DFT results

Calculations on α-MoCl₂ with rev-vdW-DF2 yield a d_min(Cl-Mo) of 2.383 Å and a minimum Mo-Mo distance of 2.603 Å.

Calculations on Cl at the Σ11(113)[11̄0] STGB in bcc Mo (interstitial solute, areal density 3.04 nm⁻²) with r²SCAN (remark: the solute changed the boundary's structure) yield a closest Cl-Mo approach of 2.33 Å, a Bader charge of the Cl solute of -0.90 e and a grain boundary expansion relative to the clean boundary, measured along the boundary normal of 0.45 Å.

Calculations on MoO₂Cl₂ (Cc) with rev-vdW-DF2 (remark: has imaginary modes) yield a d_min(Cl-Mo) of 2.303 Å, a d_min(Cl-O) of 2.875 Å, a d_min(Mo-O) of 1.730 Å and a minimum O-O distance of 2.710 Å.

Calculations on Cl at the asymmetric 60° grain boundary (-9 3 4)/(-5 -1 20) in C11b MoSi2 (putative ground state, 3.32 solutes/nm²) with r²SCAN (remark: the solute changed the boundary's structure; a lower structure may exist) yield a closest Cl-Mo approach of 2.41 Å, a mean net atomic charge of the Cl solutes from Bader analysis of -0.64 e and a mean atomic volume of the Cl solutes from Voronoi tessellation of 19.1 Å^3.